Simulation summary

Q: What does HSE06 give for IrNi3Ag6Al2 (P3m1, #156) (lattice fixed to that of IrNi3Cu6Al2)?
A: The computed band gap is 0.0 eV.

Q: What does HSE06+D3 give for C2ClNO (P-1, #2)?
A: The computed band gap is 5.1 eV.

Q: What does GGA-PBEsol give for CsKH2I4 (I422)?
A: The computed band gap is 3.7 eV.

Task: estimate the vdW-DF-cx result for Zr4MoN4 (I4/m, #87).
Answer: computed band gap 0.0 eV

Task: estimate the HSE06 result for Nb3Mo13 (Amm2, #38) (-2.4% biaxial strain parallel to (001)).
Answer: computed band gap 0.0 eV

Q: What does GW (G₀W₀@PBE) give for CaTiPb2O6 (P4mm) (+1.5% biaxial strain in the (001) plane, other dimensions held)?
A: The computed band gap is 1.2 eV.

Task: estimate the HSEsol result for Pt4MgGa5 (Cm, #8) ([001] axis strained by +2%, remaining dimensions unchanged).
Answer: computed band gap 0.0 eV

Task: estimate the MS-PBEl result for K2TlNbO4 (I-42m, #121).
Answer: computed band gap 3.9 eV